Cs2NiBr5 (space group I4mm) was studied in GGA-PBEsol, where its bulk modulus B<sub>0</sub> equals 11 GPa.
Within GGA-PBEsol, WRu2Pd (space group P4/mmm) is found to have a bulk modulus B<sub>0</sub> of 316 GPa.